Relaxed structures from a DFT study of the reaction CH3CH2I* → C2H5* + I* on Rh(111) precovered with 6.0 Cl per nm²

They can include metastable forms and reference structures, such as a clean host or a free molecule. Learned potentials proposed many of the starting structures, and made any amorphous part.

A slab (Cl6Rh64), relaxed in rev-vdW-DF2 with the first 32 atoms held:
70
Lattice="10.7803 0 0 -5.3901 9.336 0 0 0 25" pbc="T T F"
Rh 0 1.556 6
Rh 2.695 1.556 6
Rh 5.39 1.556 6
Rh 8.085 1.556 6
Rh -1.347 3.89 6
Rh 1.347 3.89 6
Rh 4.043 3.89 6
Rh 6.738 3.89 6
Rh -2.695 6.224 6
Rh 0 6.224 6
Rh 2.695 6.224 6
Rh 5.39 6.224 6
Rh -4.043 8.558 6
Rh -1.348 8.558 6
Rh 1.348 8.558 6
Rh 4.043 8.558 6
Rh 1.347 0.778 8.2
Rh 4.043 0.778 8.2
Rh 6.738 0.778 8.2
Rh 9.433 0.778 8.2
Rh 0 3.112 8.2
Rh 2.695 3.112 8.2
Rh 5.39 3.112 8.2
Rh 8.085 3.112 8.2
Rh -1.347 5.446 8.2
Rh 1.347 5.446 8.2
Rh 4.043 5.446 8.2
Rh 6.738 5.446 8.2
Rh -2.695 7.78 8.2
Rh 0 7.78 8.2
Rh 2.695 7.78 8.2
Rh 5.39 7.78 8.2
Rh -0.002 0.01 10.362
Rh 2.675 0.001 10.377
Rh 5.385 0.017 10.382
Rh 1.344 2.333 10.426
Rh 4.032 2.332 10.365
Rh 6.744 2.326 10.372
Rh -1.343 2.354 10.377
Rh 0.005 4.664 10.366
Rh 2.704 4.656 10.373
Rh 5.386 4.68 10.37
Rh 8.074 4.665 10.371
Rh -4.035 7.002 10.368
Rh -1.343 7.015 10.372
Rh 1.332 6.994 10.383
Rh 4.026 7.004 10.375
Rh 2.707 9.332 10.383
Rh 5.427 1.534 12.533
Rh -1.353 3.893 12.531
Rh 4.042 3.893 12.529
Rh 6.745 3.904 12.527
Rh -2.712 6.232 12.525
Rh 5.387 6.213 12.528
Rh -0.004 6.273 12.536
Rh 3.995 8.539 12.533
Rh -4.047 8.559 12.529
Rh 1.341 8.561 12.52
Rh 2.663 1.533 12.575
Rh 8.094 1.549 12.564
Rh -0.013 1.597 12.578
Rh 1.383 3.88 12.57
Rh 2.673 6.22 12.565
Rh -1.349 8.576 12.568
Cl 5.474 3.152 14.411
Cl -1.427 5.522 14.412
Cl 5.356 7.694 14.41
Cl 3.309 0.327 14.557
Cl 9.395 1.655 14.557
Cl 2.091 5.049 14.56
